Calculated properties

O₉V₄ [C2/m] was studied in r2SCAN+U, where its pressure derivative of the band gap equals -34.4 meV/GPa, its calculated dE_g/d ln V equals 1.56 eV, its calculated change in the smallest direct energy gap per unit volumetric strain equals 2.56 eV, its volume scaling exponent of the magnetic moment equals 0.12 and its bulk modulus B equals 45.5 GPa.

Within r2SCAN, LiCm(CN2)2 [P21/m] is found to have a conduction-band density-of-states effective mass of 10 mₑ, an effective density of states in the conduction band at 300 K of 8.2e+20 per cm³, an energy offset of the next same-spin conduction band of 0.01 eV, a hole mass of 1.2 mₑ, a hole DOS effective mass of 1.5 mₑ and a valence band effective density of states Nv at 300 K of 4.6e+19 per cm³.

Within r2SCAN, AuMn₂PtSb₂ [R3m] is found to have a modulus of the Mn atomic spin moment with SO coupling of 4.26 μB, a modulus of the Pt atomic spin moment with SO coupling of 0.16 μB and a total spin magnetization with SOC of 9.06 μB per formula unit.

AgPdTa₃ [I4mm] was studied in r2SCAN, where its n(Ta 5d) per atom summed over filled states equals 4.0, its EF-referenced center of mass of the occupied Ta 5d partial DOS equals -2.16 eV, its n(Pd 4d) per atom summed over filled states equals 9.2, its EF-referenced center of mass of the occupied Pd 4d partial DOS equals -3.56 eV, its n(Ag 4d) per atom summed over filled states equals 9.7 and its EF-referenced center of mass of the occupied Ag 4d partial DOS equals -5.47 eV.

Within r2SCAN, BiC₂SnY₄ [P6̄m2] is found to have a N(EF) with SOC of 0.39 per eV per atom.

Na2PbNpCl8 [P2/m] was studied in r2SCAN+rVV10, where its nearest-neighbour Np–Cl distance equals 2.61 Å, its nearest-neighbour Na–Cl distance equals 2.68 Å and its nearest-neighbour Pb–Cl distance equals 2.76 Å.

Co₄Ge₄La₃ [C2/m] was studied in r2SCAN, where its nearest-neighbour Co–Ge distance equals 2.36 Å and its nearest-neighbour La–Co distance equals 3.07 Å.

ordered Ta₁.₅Nb₀.₅Ru [Cmmm] was studied in r2SCAN, where its intraband plasma frequency equals 4.17 eV, its root-mean-square Fermi velocity equals 5.60 ×10⁵ m/s, its bulk resistivity × electron mean free path equals 16.9 ×10⁻¹⁶ Ω m², its minimum plasma frequency equals 3.65 eV, its max. plasma freq. equals 4.49 eV and its ρλ along the most favorable axis equals 13.8 ×10⁻¹⁶ Ω m².

Al₄PdSi₃Sr₂ [P4̄m2] was studied in r2SCAN, where its bare intraband plasma frequency ħω_p equals 3.69 eV, its unscreened plasma energy (minimum over polarisation directions) equals 1.14 eV, its lowest plasmon frequency equals 13.67 eV, its absorptance averaged over the solar spectrum in the opaque limit equals 41 %, its VLT (10 nm film) equals 27 % and its hyperbolic window width equals 0.16 eV.

O₆Sr₂WY [P2₁/c] was studied in r2SCAN+U, where its incompressibility equals 144 GPa.

F₆FeTl₃ [P2₁/c] was studied in HSE06, where its calculated VBM–CBM gap equals 4.00 eV.

Nb₅O₈Sr [P4/m] was studied in r2SCAN, where its interband part of Im ε(ω) at a photon energy of 3 eV equals 6.9 and its interband part of Im ε(ω) at a photon energy of 5 eV equals 7.5.

Within r2SCAN + spin-orbit coupling, S₇Sr₃Th [Imm2] is found to have a bandgap (r2SCAN, SOC included) of 1.78 eV.

BiCe₂S₆Tl₃ [C2/m] was studied in r2SCAN+rVV10, where its net magnetization equals 0.00 μB per atom.

Within r2SCAN+rVV10, Hf3Se2 [I4/mmm] is found to have a mean interband ε″ (800–2500 nm) of 9.3.

Ga₇Sr [C2/m] was studied in r2SCAN, where its density of states at the Fermi level equals 0.22 per eV per atom.